hafnium titanium nitride (HfTi₅N₆) [P6̄m2, no. 187] by PBE → energy of formation -1.83 eV/atom
Ca-Co-Ag compound Ca₂CoAg [P4/mmm, no. 123] by MACE-MPA-0 (machine-learned potential) → energy of formation 0.06 eV/atom
tantalum nickel silicide (TaNiSi₂) [P4/mmm, no. 123] by WC (remark: doubtful: it includes the strain energy of another functional's geometry) → energy of formation -0.31 eV/atom
tantalum niobium phosphide (Ta₂NbP₃) [P6̄2c, no. 190] by PBE (remark: doubtful: it includes the strain energy of another functional's geometry) → energy of formation -0.40 eV/atom
ScGaO3 [R-3] by LDA → energy of formation -3.01 eV/atom
Fe3Ni3Se8 [C2/m] by r2SCAN (remark: doubtful: it includes the strain energy of another functional's geometry) → energy of formation -0.18 eV/atom
zirconium oxide (ZrO₂) [C2/m, no. 12] by MACE-MPA-0 (machine-learned potential) → energy of formation -3.48 eV/atom; vs observed: ZrO2 (α, monoclinic, P21/c): formation enthalpy = -263.04 kcal/mol, or -3.8022 eV/atom (single crystal, 298.15 K)
titanium mercury oxide (Ti₂HgO₂) [P4mm, no. 99] by LDA (remark: doubtful: it relaxed to a cell whose proportions differ from the given one's by over 8%) → energy of formation -1.87 eV/atom